crystal & space group & method & result \\
\hline
tetragonal Sr2CeF8 & I-42m & DFT (r2SCAN) & nearest neighbours (Ce–F) 2.16 Å; nearest neighbours (Sr–F) 2.35 Å \\
Sc$_3$Pt$_7$Si$_4$ & C2/m, monoclinic & DFT (r2SCAN) & nearest neighbours (Pt–Si) 2.32 Å; nearest neighbours (Sc–Si) 2.86 Å \\